Within r2SCAN+rVV10 with HSE06 band edges, Fm-3m NaBr(100) on P4/nmm BaZrN2(001), fit 2 is found to have a valence band lineup (NaBr measured from BaZrN2) of -3.57 eV and a conduction band lineup (NaBr measured from BaZrN2) of -0.211 eV.
orthorhombic ScAlN2(110) [wurtzite (10-10)] deposited on cubic SiC2N4(110) was studied in r2SCAN+rVV10, where its work of separation W_sep equals 0.853 J/m^2, its d_min (film–substrate) equals 1.93 angstrom and its dipole-induced potential shift at the interface equals -0.967 eV.
Within r2SCAN+rVV10, trigonal PtSe2(0001) deposited on cubic CaF2(111) is found to have a d_min (film–substrate) of 3.27 angstrom and a dipole-induced potential shift at the interface of -0.135 eV.
the Al0.25Ga0.75As0.375P0.625/GaAs interface, (001) orientation, at the in-plane lattice constant of GaAs was studied in HSE06 + spin-orbit coupling, where its conduction band lineup (GaAs measured from Al0.25Ga0.75As0.375P0.625) equals -0.159 eV, its valence band lineup (Al0.25Ga0.75As0.375P0.625 measured from GaAs) equals -0.313 eV, its computed band gap E_g of Al0.25Ga0.75As0.375P0.625 equals 1.78 eV and its computed band gap E_g of GaAs equals 1.30 eV.
hexagonal NbB2(0001) deposited on SiC(111)B (F-43m), coincidence cell 2 was studied in r2SCAN+rVV10 (remark: this method failed a lab check: work of separation), where its work of separation W_sep equals 5.60 J/m^2.
Experimentally, the interface of ZnS with ZnO has a valence band offset of 1.7 eV (ZnS's edge is the higher, film, 298 K, UPS) and a conduction band offset of 2.15 eV (ZnS's edge is the higher, film, derived from measured valence band offset and bandgap difference, UPS plus bandgaps). hexagonal ZnO(11-20)/cubic ZnS(110), coincidence cell 2 was studied in r2SCAN+rVV10 with HSE06 band edges, where its valence band lineup (ZnO measured from ZnS) equals -0.885 eV and its conduction band lineup (ZnO measured from ZnS) equals -1.77 eV.
Pm-3m TmAu(100) on P63/mmc YSF(10-10) was studied in r2SCAN+rVV10, where its d_min (film–substrate) equals 2.21 angstrom and its dipole-induced potential shift at the interface equals 0.211 eV.
Within r2SCAN+rVV10 with HSE06 band edges, F-43m AlP(110) on Pnma NaMgF3(010), fit 2 is found to have a valence band lineup (AlP measured from NaMgF3) of 5.19 eV and a conduction band lineup (AlP measured from NaMgF3) of -2.15 eV.
tetragonal AuTa (space group P4/mmm) was studied in r2SCAN, where its bulk modulus B_0 equals 213 GPa.
a tetragonal MoSi2(110) contact on tetragonal AlInP2(100) [zincblende (110)] was studied in r2SCAN+rVV10 with HSE06 band edges (remark: this method failed a lab check: a barrier's change between two metals on one substrate), where its Schottky barrier height for electrons equals 1.02 eV and its Schottky barrier height for holes equals 1.17 eV.
Within r2SCAN+rVV10, cubic YMg(110) deposited on orthorhombic CaZrO3(010) is found to have a d_min (film–substrate) of 2.09 angstrom and a dipole-induced potential shift at the interface of 1.33 eV.
Within r2SCAN+rVV10, cubic Au(111) deposited on cubic TbN(100) is found to have a d_min (film–substrate) of 2.36 angstrom and a dipole-induced potential shift at the interface of 2.18 eV.
Within r2SCAN+rVV10 with HSE06 band edges, rhombohedral Th3N4(0001)/cubic CaS(100) is found to have a valence band lineup (Th3N4 measured from CaS) of 0.934 eV and a conduction band lineup (Th3N4 measured from CaS) of -0.227 eV.
Within r2SCAN+rVV10 with HSE06 band edges, ZrS2 on GaSe (remark: this method failed a lab check: barrier for holes) is found to have a valence band lineup (GaSe measured from ZrS2) of 0.622 eV.
Within r2SCAN+rVV10, Fm-3m Pd(110) on Fd-3m La2Hf2O7(110) is found to have a d_min (film–substrate) of 2.02 angstrom and a dipole-induced potential shift at the interface of 1.39 eV.
Within r2SCAN+rVV10, cubic Au(111) deposited on cubic Cu(110), coincidence cell 4 is found to have a work of separation W_sep of 2.97 J/m^2, a d_min (film–substrate) of 2.56 angstrom and an interfacial contact potential of 0.732 eV.